First-principles data

1. rutile (titania), Mo_Ti center, total spin moment of 0 μB in the +2 charge state and 1 μB in the +1 charge state: DFT (r2SCAN) (remark: depends on the cell's size; such energies were too low in their lab check) vertical absorption energy for exciting an electron from the defect at charge +1 to the conduction band 1.44 eV
2. Ge(111), with one H on each top Ge atom, band of the rock of CH3 bonded to Si (mixed with the antisymmetric Si-C stretch of CH3 bonded to Si; the 2nd highest in wavenumber of 3 such; 2 modes per cell) at the reacting site after the step Ge-H* + SiMe3(NMe2) → Ge-SiMe3* + HNMe2, 1.2 nm² cell: rev-vdW-DF2 (remark: not checked against measurements; the product may have lower forms) IR band intensity per simulation cell (electric field along the surface normal) 0.0 km/mol
3. the gas-phase silylation Hf(N(CH3)2)4 + Si2H6 → Hf(N(CH3)2)3(SiH3) + SiH3N(CH3)2: transition-state theory with Eckart tunneling on ωB97M-V//ωB97X-D3(BJ) (remark: not checked against measurements) log10 of the reaction efficiency k/k_coll at 100 °C in the high-pressure limit -14.4, log10 of the reaction efficiency k/k_coll at 200 °C in the high-pressure limit -12.8, log10 of the reaction efficiency k/k_coll at 300 °C in the high-pressure limit -11.8, log10 of the reaction efficiency k/k_coll at 400 °C in the high-pressure limit -11.0
4. a 2-atom Pt cluster on bare wurtzite ZnO(10-10), lowest form found, unreacted with the surface: HSE06+D3(BJ)//r2SCAN+rVV10 (remark: the same calculation in r2SCAN+rVV10 missed its lab check; the intact adatom is only metastable) energy released per atom when isolated adatoms aggregate into the cluster (positive if exothermic) 0.50 eV, E_detach (one atom to an isolated adatom) 1.01 eV
5. near-interface C_O plus H in an a-HfO2/a-InGaZnO4 stack, d_int = 1.0 Å (in a-InGaZnO4, from interface #2): hybrid DFT (HSE06) (remark: one site in one model; shallow levels aren't counted; the passivant doesn't stay bonded at the defect; includes a wider rearrangement of the stack) energetically favored charge state with the Fermi level at the top of the valence band of amorphous InGaZnO4 7 e, stable charge state at the CBM of amorphous InGaZnO4 5 e
6. baddeleyite-type hafnium dioxide, F_O-La_Hf associate, charge +1, spin 1/2, on the O site with 3 Hf at a mean 2.08 Å, about C1 symmetry, nucleus: O with 2 Hf at 2.04 to 2.11 Å, 1 O at 2.09 Å and 1 La at 2.35 Å, with the most spin: r2SCAN on HSE06 geometries (remark: in a test radical the isotropic part was over 25% off the all-electron value) ¹⁷O Fermi contact term -78.0 MHz, ¹⁷O anisotropic HFCC A_aniso (A∥ = A_iso + 2A_aniso) -76.2 MHz
7. interstitial Fe near the interface of Si4O5N2 on Si(001), 0.2 Å into the Si from interface 2, bonded to 1 N + 4 Si at charge +2, bonded to 1 N + 5 Si at charge -1: DFT (r2SCAN) (remark: one site in one model; one charge is only metastable; includes a wider rearrangement of the stack; not converged with the cell's size) Fermi energy relative to the Si VBM at which charge states +2 and +1 are equally stable -0.92 eV, Fermi energy relative to the Si VBM at which charge states 0 and -1 are equally stable 1.11 eV
8. ordered Mg0.75Cd0.25Te (P-43m), Cl_Te center, ordered alloy: r2SCAN+rVV10 (remark: this charge state isn't settled) r_min(Cl–Mg), charge state q = 0 2.55 Å, Cl dopant offset from the lattice site at q = 0 0.79 Å, r_min(Cl–Mg), charge state q = -1 2.43 Å, Cl dopant offset from the lattice site at q = -1 1.15 Å